rhombohedral Ca2Mg3Zn (space group No. 166), Au substitutional on Zn, 1 out of 4 / mBEEF (remark: doubtful: it includes the strain energy of another functional's geometry) / substitution energy: -1.46 eV
orthorhombic CdGaNO (space group No. 29) / DFT-HSE06 / calculated band gap: 1.66 eV
orthorhombic CaPdNiAl5(100) surface (space group No. 44), film thickness 9.8 Å / DFT-r2SCAN / density of states within about 0.2 eV of the Fermi level: 0.492 states/eV per atom
tetragonal PtIn5(110) surface (space group No. 140), film thickness 10.5 Å / DFT-PBEsol / density of states within about 0.2 eV of the Fermi level: 0.519 states/eV per atom